Compound	Case	Method	Remark	Result
In2O3 with an amorphous structure	H atom (of a hydroxyl; nearest O at 0.995 and 1.71 Å; its O has In at 2.20 Å (which has 5 O), In at 2.21 Å (5 O), In at 2.62 Å (6 O)) at interstitial H (charge +1; as a hydroxyl; nearest metals In at 2.6 Å, In at 2.7 Å, In at 2.8 Å, In at 2.9 Å and In at 3.1 Å)	HSE06 on r2SCAN geometries	such values missed their lab check, which had only other elements; a learned potential made the glass	electric quadrupole coupling constant C_Q of the ²H nucleus 0.208 MHz; EFG asymmetry parameter η 0.07
interstitial O2 in a-InGaZnO with In:Ga:Zn = 1:1:4	adjacent to a void, where the 0 charge state is a spin-triplet O2 molecule with one O coordinated to no cation and the other to Zn at 2.30 Å, Fermi energy at the conduction band edge, with respect to gaseous O2	HSE06 (relaxed in HSE06)	a learned potential made the glass; not checked against measurements, and a related check on crystals missed; without dispersion; one site in one model; includes a lasting rearrangement of the glass	charged-state formation energy (q = 0) 1.20 eV; charged-state formation energy (q = -2) 0.00 eV
CoCp2 adsorbed on hydroxylated monoclinic HfO2(-111), with 2.3 terminal OH, 2.3 bridging OH and 2.3 H2O per nm²	adsorbed without dissociation, 0.76/nm²	HSE06-D3//r2SCAN+rVV10	not checked against measurements	E_slab+ads − E_slab − E_ads,free -0.84 eV
tetragonal (P42/nmc) phase of Hf0.5Zr0.5O2 doped with Gd on 6.25% of cation sites, with 1.56% of the O sites vacant for charge compensation	cell and ions relaxed to zero stress, single Hf15Zr15Gd2O63 SQS cell	DFT-LDA	not checked against measurements; 4f levels left out	calculated band gap (counting any defect levels) 4.03 eV